Relaxed structures from a DFT study of interstitial H in amorphous In-Si oxide (In:Si = 14:1)

They can include metastable forms and reference structures, such as a clean host or a free molecule. Learned potentials proposed many of the starting structures, and made any amorphous part.

A periodic cell (HIn56O92Si4, charge +1), relaxed in r2SCAN:
153
Lattice="12.5791 0 0 0 12.5791 0 0 0 12.5791" pbc="T T T"
O 2.904 4.857 0.025
Si 2.998 6.495 0.002
In 9.636 7.271 0.079
In 2.346 10.574 0.066
O 6.165 8.834 0.196
O 0.374 9.874 0.211
O 7.583 6.374 0.26
In 8.475 4.311 0.432
O 12.051 4.699 0.657
In 7.692 0.52 0.825
In 0.234 0.699 0.897
In 3.457 1.477 0.967
O 11.025 1.874 1.122
O 1.514 2.415 1.174
O 7.673 2.597 1.235
O 7.395 10.826 1.159
O 5.459 0.355 1.345
O 3.732 7.016 1.338
O 11.122 7.848 1.38
In 0.169 6.479 1.498
O 4.52 3.353 1.556
O 9.676 5.457 1.609
In 5.287 10.597 1.638
O 10.601 10.908 1.585
In 6.44 7.29 1.768
O 3.176 10.234 1.927
In 12.196 9.591 2.249
H 5.452 0.663 2.278
In 11.167 4.02 2.512
O 8.263 8.161 2.539
In 6.382 3.421 2.622
O 1.524 5.241 2.637
O 5.544 5.595 2.842
O 1.047 8.045 2.752
O 5.315 8.723 2.803
In 8.932 10.289 2.838
O 8.45 12.57 2.819
O 0.031 0.544 2.945
O 2.979 0.842 2.859
In 10.378 0.885 2.931
In 3.511 4.953 2.851
In 3.148 8.29 2.979
In 9.945 7.207 3.309
O 9.737 2.769 3.409
O 11.584 5.975 3.419
In 1.459 2.184 3.539
O 0.898 10.846 3.498
O 5.269 11.422 3.644
In 3.052 11.562 3.623
O 10.662 9.274 3.78
O 5.99 1.808 3.86
O 7.652 4.524 3.881
O 12.422 3.295 4.136
In 0.851 6.408 4.349
O 3.062 3.387 4.423
Si 0.131 11.992 4.433
O 3.032 6.658 4.481
In 6.939 12.558 4.465
O 3.376 9.734 4.643
O 7.702 10.434 4.62
O 11.085 12.338 4.601
In 5.705 9.532 4.713
In 6.408 5.824 4.855
O 1.353 0.398 5.077
In 8.752 3.29 5.16
O 9.65 7.524 5.522
O 5.622 7.6 5.53
In 4.982 2.414 5.602
O 0.354 8.083 5.636
O 9.941 4.952 5.814
In 11.081 9.181 5.844
O 0.055 10.903 5.845
In 1.754 9.74 5.889
O 4.971 4.658 6.003
O 8.378 0.171 6.057
In 11.681 3.761 6.171
O 0.5 5.373 6.16
O 5.601 0.416 6.268
O 10.206 2.308 6.318
In 2.32 3.96 6.336
O 7.076 2.976 6.387
In 10.488 0.329 6.542
Si 9.288 6.275 6.519
In 3.908 6.806 6.465
O 7.679 5.972 6.598
O 5.971 9.98 6.739
In 8.059 10.633 6.848
O 10.151 10.812 6.939
O 0.77 2.684 7.022
O 3.446 2.252 7.073
In 1.584 0.624 7.189
O 2.544 8.373 7.265
O 2.701 11.293 7.309
In 0.663 7.08 7.53
In 7.308 1.222 7.576
O 2.582 5.592 7.592
In 4.942 11.528 7.729
In 6.257 4.582 7.761
O 12.121 0.212 7.998
O 9.926 6.497 8.007
O 11.644 8.726 7.99
In 6.247 8.306 8.148
O 8.258 8.888 8.067
O 5.194 6.483 8.183
O 11.357 4.065 8.437
O 7.105 11.821 8.422
In 11.643 10.806 8.531
O 6.025 2.526 8.768
In 2.565 9.72 8.922
In 0.382 3.029 9.124
O 4.654 9.672 9.072
O 1.868 1.412 9.205
O 8.769 1.379 9.219
In 3.943 2.159 9.2
O 4.316 0.078 9.344
O 7.745 4.678 9.257
In 9.866 8.313 9.3
In 9.846 4.878 9.459
O 1.359 7.346 9.471
In 2.899 5.758 9.645
O 0.833 10.714 9.707
O 4.221 4.15 9.901
O 10.044 10.722 9.928
In 8.358 12.054 10.126
O 6.506 7.942 10.224
In 7.488 2.717 10.321
O 1.367 4.435 10.278
In 0.917 0.14 10.507
O 9.299 6.529 10.688
In 7.106 6.116 10.759
O 12.462 2.215 11.039
O 2.658 9.261 11.044
In 0.611 8.441 11.11
O 11.135 8.517 11.062
In 4.819 8.899 11.052
O 6.945 10.766 11.122
In 5.21 12.464 11.154
O 9.398 3.435 11.257
O 3.926 6.829 11.269
O 6.924 0.96 11.395
O 4.112 1.806 11.578
In 10.511 1.636 11.654
O 6.643 4.208 11.679
O 11.873 12.367 11.761
In 4.641 3.818 11.961
In 10.708 10.575 12.04
O 9.264 12.553 12.054
In 0.981 3.798 12.223
O 8.868 9.227 12.235
O 4.462 10.87 12.212
O 2 0.034 12.412
O 1.452 6.997 12.445
Si 7.403 9.86 12.376

A periodic cell (HIn56O92Si4, charge +1), relaxed in HSE06:
153
Lattice="12.5791 0 0 0 12.5791 0 0 0 12.5791" pbc="T T T"
O 2.906 4.856 0.028
Si 2.992 6.491 0.003
In 2.342 10.546 0.059
In 9.566 7.25 0.151
O 6.155 8.837 0.189
O 0.401 9.826 0.199
O 7.543 6.347 0.272
In 8.457 4.284 0.434
O 12.085 4.689 0.707
In 7.68 0.519 0.818
In 0.23 0.686 0.926
In 3.452 1.472 1
O 11.025 1.858 1.137
O 1.515 2.394 1.178
O 7.642 2.591 1.242
O 7.397 10.812 1.153
O 3.739 7.046 1.313
O 5.457 0.326 1.355
O 11.126 7.827 1.356
In 0.181 6.487 1.51
O 10.585 10.838 1.542
O 4.51 3.346 1.572
O 9.667 5.437 1.579
In 5.293 10.573 1.625
In 6.422 7.288 1.768
O 3.193 10.208 1.908
In 12.197 9.58 2.222
H 5.45 0.614 2.288
In 11.177 4.046 2.531
O 8.291 8.137 2.498
In 6.362 3.394 2.638
O 1.554 5.294 2.651
O 5.524 5.596 2.844
O 1.045 8.054 2.764
O 5.32 8.722 2.8
In 8.938 10.288 2.817
O 8.456 12.576 2.804
O 2.964 0.828 2.878
In 10.362 0.923 2.947
In 3.512 4.932 2.883
O 0.015 0.585 2.96
In 3.148 8.27 2.984
In 9.972 7.242 3.324
O 9.744 2.806 3.4
O 11.588 5.995 3.421
O 0.894 10.894 3.415
In 1.456 2.172 3.582
O 5.269 11.405 3.639
In 3.049 11.533 3.582
O 10.671 9.277 3.771
O 5.98 1.794 3.882
O 7.614 4.501 3.885
O 12.443 3.329 4.14
O 3.042 3.402 4.437
In 0.856 6.411 4.368
Si 0.13 11.998 4.396
O 3.023 6.682 4.524
In 6.942 12.55 4.459
O 3.355 9.735 4.633
O 7.707 10.432 4.599
O 11.073 12.308 4.558
In 5.716 9.533 4.706
In 6.391 5.819 4.847
O 1.31 0.419 5.085
In 8.774 3.325 5.157
O 9.693 7.529 5.529
O 5.601 7.597 5.471
In 5.013 2.419 5.632
O 0.379 8.086 5.655
O 9.98 4.958 5.82
In 11.114 9.201 5.832
O 0.079 10.881 5.773
In 1.775 9.739 5.914
O 8.378 0.162 6.048
O 5.006 4.631 5.998
O 10.239 2.299 6.249
In 11.706 3.76 6.182
O 0.523 5.385 6.187
O 5.628 0.428 6.278
O 7.124 2.975 6.392
In 2.342 3.977 6.359
In 10.488 0.32 6.484
Si 9.318 6.278 6.513
In 3.926 6.843 6.494
O 7.716 5.965 6.55
O 5.992 9.974 6.736
In 8.077 10.633 6.844
O 10.159 10.809 6.91
O 0.79 2.712 7.047
O 3.456 2.263 7.065
In 1.555 0.628 7.188
O 2.733 11.334 7.28
O 2.521 8.415 7.355
In 0.668 7.107 7.541
In 7.329 1.231 7.571
O 2.64 5.603 7.606
In 6.317 4.601 7.729
In 4.996 11.552 7.725
O 12.096 0.207 7.913
O 9.927 6.496 8.015
O 11.649 8.765 7.98
O 5.291 6.509 8.11
O 8.274 8.91 8.103
In 6.272 8.344 8.192
O 7.129 11.825 8.405
O 11.317 4.015 8.46
In 11.623 10.836 8.538
O 6.022 2.564 8.747
In 2.604 9.873 8.917
In 0.347 2.996 9.136
O 4.681 9.712 9.087
O 1.851 1.393 9.204
O 8.726 1.395 9.217
In 3.943 2.16 9.173
O 4.346 0.095 9.338
O 7.757 4.695 9.267
In 9.895 8.307 9.288
In 9.849 4.886 9.483
O 1.22 7.175 9.509
In 2.802 5.699 9.683
O 0.848 10.815 9.653
O 4.146 4.116 9.933
O 10.046 10.802 9.927
In 8.344 12.079 10.132
O 6.467 7.913 10.246
In 7.468 2.72 10.316
O 1.322 4.363 10.316
In 0.921 0.162 10.562
O 9.319 6.529 10.724
In 7.123 6.111 10.767
O 12.439 2.179 11.046
O 11.162 8.598 10.992
In 4.79 8.88 11.048
O 2.625 9.272 10.982
In 0.616 8.399 11.094
O 6.953 10.779 11.126
O 3.87 6.831 11.243
In 5.19 12.466 11.166
O 9.378 3.416 11.273
O 6.897 0.964 11.396
O 4.101 1.781 11.621
In 10.506 1.632 11.692
O 6.618 4.202 11.664
O 11.881 12.348 11.809
In 4.625 3.793 11.966
In 10.71 10.558 12.01
O 9.244 0.007 12.052
O 8.853 9.2 12.209
O 4.45 10.85 12.193
In 0.975 3.772 12.255
O 1.993 0.005 12.447
Si 7.4 9.854 12.364
O 1.447 6.988 12.455

A periodic cell (HIn56O92Si4, charge +1), relaxed in r2SCAN:
153
Lattice="12.5791 0 0 0 12.5791 0 0 0 12.5791" pbc="T T T"
In 2.283 10.622 0.115
O 6.263 8.735 0.172
O 0.253 9.949 0.216
O 7.825 6.435 0.277
In 0.222 1.133 0.404
In 8.555 4.351 0.501
O 12.015 4.713 0.72
In 7.614 0.517 0.851
O 10.853 1.909 0.915
O 5.4 0.256 1.01
In 3.62 1.509 1.028
O 1.672 2.587 0.994
O 7.681 2.603 1.207
O 7.339 10.786 1.249
O 3.642 7.06 1.364
O 11.076 7.806 1.392
O 4.552 3.45 1.587
In 0.164 6.455 1.571
In 5.212 10.755 1.677
O 10.585 11.049 1.705
In 6.527 7.368 1.788
O 9.588 5.295 1.974
O 3.075 10.414 2.01
In 12.128 9.6 2.257
O 0.096 0.767 2.457
In 6.399 3.373 2.617
In 11.09 3.952 2.611
H 0.487 12.466 2.648
In 10.443 0.69 2.67
O 1.572 5.099 2.678
O 1.031 8.072 2.749
O 8.24 8.191 2.674
In 3.612 5.121 2.842
O 5.652 5.71 2.824
O 5.276 8.822 2.77
O 8.42 12.547 2.836
O 2.893 0.987 2.87
In 8.883 10.28 2.892
In 3.121 8.425 2.954
In 1.53 2.601 3.202
In 9.924 7.113 3.256
O 11.656 5.981 3.446
O 0.734 11.02 3.418
O 9.818 2.506 3.487
O 5.208 11.495 3.712
In 3.046 11.743 3.742
O 10.653 9.247 3.801
O 7.626 4.404 3.935
O 6.027 1.857 3.955
O 12.428 3.251 4.15
In 6.905 0.007 4.448
O 3.119 3.467 4.441
In 0.899 6.377 4.375
O 3.061 6.715 4.414
O 3.327 9.812 4.643
O 11.323 12.478 4.603
In 5.658 9.558 4.727
O 7.646 10.457 4.653
Si 0.179 11.756 4.761
In 6.485 5.825 4.852
In 8.739 3.126 5.149
O 1.489 0.107 5.165
O 9.634 7.415 5.465
O 5.66 7.605 5.538
In 4.978 2.441 5.639
O 0.418 8.005 5.696
O 9.914 4.852 5.755
In 11.051 9.001 5.86
O 5.016 4.689 6.017
In 1.863 9.641 6.024
O 0.056 10.65 5.958
O 8.365 0.2 6.053
In 11.658 3.699 6.208
O 0.483 5.295 6.153
O 5.566 0.413 6.346
In 2.274 3.891 6.333
In 3.952 6.711 6.405
In 10.483 0.32 6.504
O 10.155 2.298 6.491
O 7.08 2.968 6.454
Si 9.289 6.176 6.48
O 7.677 5.93 6.619
O 5.931 10.003 6.771
In 8.041 10.636 6.835
O 10.147 10.786 6.838
O 0.754 2.611 7.042
O 3.456 2.241 7.135
In 1.675 0.625 7.224
O 2.676 8.252 7.276
O 2.694 11.217 7.441
O 2.569 5.549 7.548
In 7.259 1.2 7.58
In 0.694 6.958 7.556
In 6.252 4.569 7.806
In 4.918 11.507 7.838
O 12.183 0.107 7.936
O 9.952 6.428 7.942
O 11.588 8.653 7.971
O 8.23 8.857 7.989
In 6.21 8.288 8.131
O 5.123 6.465 8.219
O 7.179 11.851 8.446
O 11.429 4.095 8.463
In 11.575 10.747 8.489
O 6.088 2.47 8.834
In 2.559 9.515 8.995
O 4.642 9.628 9.111
O 1.875 1.393 9.245
In 0.434 3.029 9.168
In 9.827 8.289 9.229
In 3.99 2.13 9.296
O 7.733 4.679 9.281
In 9.844 4.857 9.432
O 1.435 7.425 9.448
O 4.356 0.051 9.483
O 9.036 1.404 9.558
In 3.074 5.811 9.559
O 0.762 10.506 9.66
O 4.34 4.173 9.859
O 9.997 10.659 9.901
O 1.476 4.513 10.183
O 6.518 7.926 10.194
In 8.328 12.033 10.201
In 0.997 12.483 10.338
In 7.493 2.762 10.402
O 9.305 6.589 10.568
In 7.161 6.144 10.807
O 11.113 8.483 11.043
O 12.417 2.413 11.126
In 0.572 8.473 11.121
In 4.861 8.925 11.097
O 2.585 9.247 11.14
O 6.903 10.756 11.192
O 9.391 3.605 11.267
O 3.926 6.905 11.273
O 6.969 0.961 11.352
In 10.349 1.642 11.383
In 5.185 12.485 11.372
O 11.822 12.466 11.452
O 4.119 1.91 11.577
O 6.654 4.296 11.761
In 4.65 3.894 11.967
In 0.983 4.04 12.145
In 10.69 10.738 12.067
O 9.242 12.457 12.135
O 4.412 10.718 12.227
O 1.977 0.048 12.251
O 8.925 9.361 12.32
O 1.386 6.971 12.441
Si 7.406 9.876 12.447
In 9.751 7.43 12.458
O 2.935 4.936 12.574
Si 2.97 6.568 12.561

A periodic cell (HIn56O92Si4, charge +1), relaxed in HSE06:
153
Lattice="12.5791 0 0 0 12.5791 0 0 0 12.5791" pbc="T T T"
In 2.279 10.612 0.126
O 6.277 8.734 0.169
O 0.249 9.944 0.205
O 7.872 6.433 0.275
In 0.216 1.131 0.412
In 8.568 4.359 0.538
In 7.609 0.521 0.846
O 12.02 4.708 0.782
O 10.844 1.871 0.898
O 5.398 0.251 1.016
In 3.623 1.512 1.044
O 1.666 2.58 1.003
O 7.667 2.61 1.201
O 7.334 10.785 1.251
O 3.61 7.059 1.361
O 11.073 7.787 1.364
O 4.542 3.455 1.6
In 0.175 6.465 1.584
In 5.214 10.755 1.68
O 10.575 11.032 1.695
In 6.551 7.387 1.787
O 3.083 10.412 2.004
O 9.564 5.272 2.052
In 12.124 9.6 2.241
O 0.083 0.782 2.458
In 6.377 3.321 2.618
In 10.437 0.705 2.66
In 11.104 3.992 2.676
O 1.594 5.123 2.687
O 1.034 8.087 2.742
O 8.248 8.202 2.678
H 0.468 12.483 2.652
O 5.658 5.737 2.8
O 5.273 8.831 2.757
O 8.419 12.551 2.83
O 2.878 0.986 2.869
In 3.625 5.145 2.861
In 8.885 10.284 2.892
In 3.122 8.426 2.957
In 1.541 2.618 3.205
In 9.938 7.128 3.23
O 0.734 11.04 3.381
O 9.843 2.514 3.483
O 11.678 6.016 3.451
O 5.205 11.485 3.718
In 3.045 11.74 3.726
O 10.66 9.247 3.785
O 7.569 4.343 3.943
O 5.99 1.825 3.967
O 12.46 3.277 4.168
In 0.914 6.37 4.389
O 3.063 6.723 4.431
In 6.901 12.577 4.448
O 3.108 3.482 4.458
O 3.318 9.82 4.632
O 11.326 12.462 4.58
In 5.665 9.553 4.722
O 7.642 10.46 4.651
Si 0.184 11.749 4.736
In 6.482 5.819 4.819
In 8.759 3.134 5.14
O 1.491 0.087 5.17
O 9.682 7.405 5.449
O 5.654 7.595 5.467
In 4.984 2.448 5.652
O 9.96 4.838 5.726
O 0.442 8.001 5.7
In 11.074 9.004 5.839
O 0.068 10.626 5.912
O 5.046 4.679 6.002
In 1.88 9.649 6.026
O 8.347 0.192 6.057
In 11.679 3.683 6.235
O 0.508 5.296 6.179
O 5.555 0.411 6.366
O 10.178 2.277 6.441
In 2.29 3.899 6.357
Si 9.331 6.16 6.444
In 3.993 6.718 6.418
In 10.47 0.301 6.459
O 7.106 2.951 6.451
O 7.724 5.905 6.548
O 5.936 9.99 6.782
In 8.042 10.632 6.841
O 10.141 10.774 6.815
O 3.465 2.253 7.139
O 0.777 2.626 7.076
In 1.638 0.613 7.227
O 2.689 8.264 7.279
O 2.701 11.218 7.444
In 0.74 6.975 7.538
In 7.223 1.194 7.574
O 2.615 5.561 7.564
In 6.33 4.59 7.752
In 4.914 11.501 7.839
O 12.159 0.085 7.864
O 9.966 6.4 7.919
O 11.582 8.674 7.948
O 8.231 8.87 8.024
O 5.229 6.468 8.153
In 6.222 8.313 8.187
O 7.205 11.863 8.446
O 11.384 4.017 8.482
In 11.555 10.757 8.487
O 6.096 2.504 8.833
In 2.559 9.523 8.996
O 4.637 9.632 9.132
O 1.853 1.362 9.247
In 0.414 3.007 9.195
In 9.854 8.257 9.186
In 4 2.124 9.282
O 7.742 4.683 9.285
In 9.84 4.85 9.437
O 1.419 7.427 9.44
O 4.393 0.066 9.479
O 9.042 1.428 9.621
In 2.977 5.771 9.608
O 0.765 10.527 9.626
O 4.234 4.143 9.896
O 10.013 10.706 9.915
O 1.369 4.536 10.21
O 6.473 7.894 10.229
In 8.331 12.052 10.209
In 7.486 2.772 10.418
In 1.006 12.463 10.367
O 9.307 6.596 10.54
In 7.181 6.135 10.818
O 11.117 8.466 10.993
In 0.565 8.474 11.12
In 4.841 8.914 11.114
O 2.562 9.265 11.133
O 12.409 2.414 11.151
O 6.909 10.771 11.196
O 9.373 3.63 11.299
O 3.872 6.91 11.264
O 6.953 0.97 11.358
In 10.338 1.657 11.4
In 5.182 12.484 11.381
O 11.826 12.477 11.457
O 4.115 1.894 11.603
O 6.623 4.31 11.756
In 4.631 3.882 11.971
In 10.672 10.782 12.069
O 9.225 12.465 12.143
In 0.952 4.032 12.177
O 4.413 10.711 12.228
O 1.959 0.026 12.264
O 8.927 9.381 12.312
O 1.362 6.968 12.438
In 9.763 7.468 12.41
Si 7.406 9.887 12.446
O 2.913 4.932 12.559
Si 2.942 6.561 12.564

A periodic cell (HIn56O92Si4, charge -1), relaxed in r2SCAN:
153
Lattice="12.5791 0 0 0 12.5791 0 0 0 12.5791" pbc="T T T"
Si 3.033 6.516 0.029
In 9.661 7.249 0.015
In 2.321 10.492 0.01
O 2.956 4.883 0.059
O 6.208 8.752 0.159
O 0.336 9.825 0.163
O 7.622 6.372 0.259
In 8.472 4.288 0.445
O 12.143 4.647 0.646
In 7.57 0.515 0.833
In 0.281 0.722 0.883
O 5.369 0.168 0.973
In 3.616 1.463 1.101
O 11.034 1.937 1.107
O 1.604 2.375 1.186
O 7.39 10.748 1.211
O 7.642 2.596 1.292
O 3.78 7.055 1.348
O 11.128 7.781 1.356
In 0.2 6.421 1.516
O 4.577 3.377 1.642
O 9.722 5.396 1.592
In 5.246 10.643 1.61
O 10.574 10.88 1.579
In 6.439 7.301 1.774
O 3.139 10.25 1.914
In 12.171 9.546 2.202
In 11.153 3.959 2.489
O 8.246 8.12 2.607
In 6.43 3.462 2.734
O 1.584 5.231 2.683
O 1.036 8.026 2.748
O 8.383 0.002 2.79
O 5.313 8.77 2.807
In 8.916 10.268 2.846
O 12.516 0.555 2.888
In 10.308 0.879 2.851
O 5.588 5.642 2.901
O 2.972 0.859 2.952
In 3.567 4.971 3.002
In 3.14 8.316 2.965
In 9.956 7.164 3.286
O 11.595 5.93 3.41
O 0.849 10.862 3.357
O 9.707 2.744 3.467
In 1.435 2.155 3.601
In 3.007 11.554 3.627
O 10.659 9.236 3.746
O 5.23 11.457 3.653
O 7.727 4.605 3.938
O 6.047 1.915 4.034
O 12.398 3.28 4.128
Si 0.037 11.946 4.316
In 6.899 0.016 4.445
In 0.844 6.409 4.362
O 3.047 3.374 4.503
O 3.022 6.721 4.487
O 10.978 12.236 4.489
O 3.326 9.739 4.648
O 7.699 10.467 4.613
In 5.684 9.596 4.721
In 6.492 5.909 4.949
O 1.159 0.38 5.003
In 8.694 3.277 5.235
O 9.771 7.501 5.511
O 5.633 7.702 5.621
In 4.825 2.291 5.69
O 0.36 8.051 5.665
O 0.021 10.837 5.72
In 11.098 9.185 5.825
O 4.957 4.877 5.895
O 9.896 4.924 5.905
In 1.741 9.71 5.946
O 8.373 0.213 6.036
H 3.165 1.144 6.213
In 11.688 3.746 6.172
O 0.482 5.354 6.15
O 10.211 2.304 6.337
In 10.496 0.313 6.442
O 5.638 0.4 6.364
In 2.351 4.031 6.398
O 7.013 3.042 6.509
Si 9.321 6.315 6.543
In 3.899 6.828 6.461
O 7.708 6.208 6.665
O 6.009 10.027 6.751
In 8.066 10.667 6.848
O 10.155 10.822 6.919
O 0.851 2.697 7.005
In 1.587 0.561 7.098
O 2.695 11.237 7.298
O 2.47 8.377 7.384
O 3.944 3.097 7.475
In 7.349 1.245 7.607
O 2.512 5.698 7.605
In 0.643 7.053 7.577
O 12.133 0.208 7.864
In 5.843 4.396 7.91
In 5.015 11.531 7.851
O 10.019 6.507 8.014
In 6.329 8.186 8.005
O 11.668 8.778 8.007
O 8.307 8.899 8.033
O 5.087 6.473 8.231
O 11.399 4.05 8.46
In 11.623 10.856 8.539
O 7.165 11.832 8.451
O 6.048 2.338 8.926
In 2.595 9.843 8.934
O 4.681 9.645 9.03
O 1.907 1.379 9.138
In 0.439 3.006 9.106
O 7.672 4.64 9.202
O 8.857 1.378 9.257
In 9.884 8.305 9.281
In 3.95 2.15 9.391
In 9.793 4.831 9.385
O 4.276 0.007 9.497
In 2.99 5.749 9.63
O 1.161 7.023 9.573
O 0.822 10.81 9.682
O 4.467 4.261 9.955
O 10.053 10.758 9.954
O 6.55 7.898 10.126
In 8.342 12.081 10.189
In 7.53 2.708 10.344
O 1.662 4.196 10.273
In 0.983 0.168 10.535
O 9.296 6.483 10.647
In 7.114 6.081 10.733
O 2.56 9.179 10.941
O 12.497 2.201 11.026
In 4.867 8.854 10.977
In 0.579 8.339 11.079
O 11.105 8.483 11.051
O 6.955 10.761 11.181
O 9.423 3.441 11.259
O 3.943 6.856 11.286
In 5.174 12.448 11.348
O 6.945 0.95 11.37
In 10.519 1.629 11.641
O 4.053 1.909 11.62
O 6.704 4.194 11.726
O 11.892 12.387 11.778
In 4.7 3.861 12.045
In 10.71 10.594 12.041
O 4.409 10.641 12.123
O 9.259 12.569 12.122
In 1.091 3.745 12.227
O 8.891 9.216 12.251
Si 7.414 9.821 12.408
O 2.043 12.556 12.414
O 1.485 7.006 12.495

A periodic cell (HIn56O92Si4, charge -1), relaxed in HSE06:
153
Lattice="12.5791 0 0 0 12.5791 0 0 0 12.5791" pbc="T T T"
O 2.955 4.884 0.048
Si 3.017 6.516 0.024
In 9.639 7.249 0.029
In 2.32 10.485 0.01
O 6.207 8.763 0.161
O 0.352 9.801 0.16
O 7.622 6.372 0.26
In 8.454 4.283 0.453
O 12.164 4.639 0.693
In 7.564 0.522 0.83
In 0.291 0.715 0.912
O 5.365 0.156 0.974
In 3.623 1.468 1.114
O 11.044 1.933 1.136
O 1.612 2.359 1.172
O 7.395 10.744 1.212
O 7.619 2.601 1.295
O 3.762 7.085 1.322
O 11.134 7.762 1.334
In 0.212 6.423 1.529
O 10.56 10.824 1.548
O 9.714 5.38 1.587
In 5.255 10.632 1.602
O 4.57 3.375 1.652
In 6.45 7.311 1.776
O 3.156 10.235 1.898
In 12.173 9.541 2.186
In 11.157 3.977 2.508
O 8.266 8.111 2.599
In 6.408 3.429 2.746
O 1.616 5.268 2.692
O 8.39 0.014 2.783
O 1.037 8.033 2.752
O 5.317 8.771 2.799
In 8.92 10.266 2.836
O 12.509 0.581 2.905
O 2.952 0.845 2.946
In 10.302 0.91 2.876
O 5.581 5.654 2.889
In 3.577 4.969 3.046
In 3.144 8.306 2.963
In 9.984 7.188 3.279
O 0.845 10.897 3.298
O 11.609 5.947 3.407
O 9.719 2.768 3.474
In 1.437 2.138 3.64
O 5.235 11.441 3.649
In 3.011 11.537 3.589
O 10.668 9.238 3.737
O 7.681 4.559 3.946
O 6.015 1.884 4.04
O 12.423 3.3 4.13
Si 0.041 11.948 4.296
In 6.902 0.005 4.444
In 0.855 6.409 4.37
O 3.038 3.373 4.524
O 3.026 6.73 4.503
O 10.979 12.229 4.473
O 3.311 9.746 4.628
O 7.7 10.468 4.603
In 5.695 9.592 4.714
In 6.488 5.904 4.936
O 1.145 0.381 5.014
In 8.711 3.298 5.246
O 9.817 7.498 5.505
O 5.628 7.697 5.567
In 4.824 2.27 5.702
O 0.382 8.05 5.676
O 0.041 10.812 5.664
In 11.124 9.189 5.813
O 4.964 4.872 5.883
O 9.942 4.922 5.884
O 8.361 0.201 6.04
In 1.761 9.715 5.952
H 3.141 1.15 6.235
In 11.711 3.737 6.175
O 0.514 5.354 6.163
O 10.234 2.292 6.294
In 10.487 0.302 6.413
O 5.633 0.392 6.379
In 2.363 4.034 6.424
O 7.03 3.03 6.507
Si 9.352 6.306 6.517
In 3.936 6.821 6.464
O 7.748 6.184 6.599
O 6.021 10.009 6.755
In 8.073 10.661 6.853
O 10.156 10.812 6.897
O 0.86 2.715 7.037
In 1.574 0.557 7.111
O 2.695 11.239 7.3
O 2.482 8.393 7.396
O 3.958 3.091 7.466
In 7.337 1.243 7.608
O 2.555 5.708 7.622
In 0.685 7.068 7.565
O 12.12 0.188 7.813
In 5.862 4.394 7.885
In 5.036 11.524 7.86
O 10.016 6.491 8.004
O 11.668 8.798 7.995
In 6.33 8.22 8.055
O 8.309 8.902 8.066
O 5.179 6.47 8.176
O 7.174 11.824 8.447
O 11.363 4.007 8.472
In 11.609 10.865 8.541
O 6.045 2.379 8.921
In 2.591 9.868 8.934
O 4.677 9.655 9.046
In 0.408 2.989 9.123
O 1.893 1.377 9.161
O 8.803 1.392 9.237
O 7.678 4.653 9.215
In 9.911 8.278 9.253
In 3.955 2.145 9.383
In 9.786 4.829 9.387
O 4.312 0.025 9.491
O 1.126 7.016 9.565
In 2.908 5.714 9.669
O 0.823 10.861 9.653
O 4.391 4.245 9.967
O 10.066 10.837 9.963
O 6.513 7.883 10.155
In 8.337 12.108 10.192
In 7.519 2.713 10.347
O 1.569 4.211 10.301
In 0.971 0.174 10.567
In 7.136 6.085 10.737
O 9.316 6.482 10.654
O 2.534 9.195 10.925
O 12.473 2.183 11.033
O 11.111 8.527 11.008
In 4.843 8.847 10.989
In 0.573 8.328 11.083
O 6.968 10.781 11.19
O 9.401 3.425 11.28
O 3.892 6.863 11.263
O 6.927 0.96 11.373
In 5.17 12.45 11.356
O 4.055 1.901 11.635
In 10.522 1.64 11.697
O 6.682 4.208 11.72
O 11.897 12.384 11.828
In 4.688 3.853 12.043
In 10.708 10.594 12.023
O 9.245 0.03 12.123
O 4.405 10.638 12.112
O 8.883 9.207 12.236
In 1.079 3.734 12.253
Si 7.416 9.826 12.404
O 2.033 12.537 12.423
O 1.464 6.986 12.485
